1. tetragonal Na4UO5 (I4/m): DFT-r2SCAN calculated lowest direct bandgap 2.446 eV
2. trigonal Pb5CdS6 (P-3m1), (10-10) surface, 3.6 Å thick layer: HISS+SOC calculated lowest direct bandgap 1.918 eV